LAK on r2SCAN geometries predicts that an In atom (bonded to 6 O at 2.10 to 2.31 Å) in reduced-density amorphous InGaZnO₄ (ρ = 4.75 g cm⁻³) (defect-free, quenched sample 6) (remark: such values missed their lab check, which had only other elements; a learned potential made the glass) has a quadrupole coupling C_Q of ¹¹⁵In of -226 MHz.

r2SCAN+rVV10 predicts that one scandium atom on an unsupported 1H-phase MoSe₂ monolayer with one selenium vacancy on the upper side (where it lands from above) (remark: this method missed its lab check) has a height above the sheet's mid-plane of 2.05 Å.

HSE06 ΔSCF on r2SCAN+rVV10 geometries predicts that a Cl atom (bonded to Hf, and to Al of the surface) of intact adsorbed HfCl4 on Al₂O₃ (amorphous, 7.2 surface OH per nm²) (coverage 0.90 per nm²) (remark: not checked against measurements; one small patch, and a learned potential made the glass; the surface is metastable, as it has a lower form; a bond of the surface opens) has a core-level Cl 2p3/2 binding-energy shift (relative to Cl bonded to Hf in gaseous HfCl4) of -2.39 eV.

scalar-relativistic r2SCAN gives a pair of neutral H and Os atoms in vacuum (lowest electronic state found) a highest occupied orbital energy (1.3 Å apart) of -4.89 eV.